DFT results

Q: What does r2SCANh give for trigonal AgIn8GaAl6O24 [P3m1]?
A: The ΔHf is -2.24 eV/atom.

Task: estimate the r2SCAN result for orthorhombic Cs2CoO4 [Pnma].
Answer: cell volume per atom 20.9 Å³ per atom